DFT-r2SCAN run on CuLiF2 (space group R-3m) finished: volumetric mass density = 4.35 g/cm^3, E_compound − E_competing phases = 51 meV per atom, E_coh = 4.03 eV atom⁻¹
DFT-r2SCAN run on Co3MnGe2 (space group P-3m1) finished: volumetric mass density = 8.91 g/cm^3, E_compound − E_competing phases = 30 meV per atom, E_coh = 4.38 eV atom⁻¹, total DOS at the Fermi energy = 0.28 per eV per atom